Simulation summary

## BeMg3S4 (I-42m, No. 121)
PBEsol results
electron effective mass: 0.44 m₀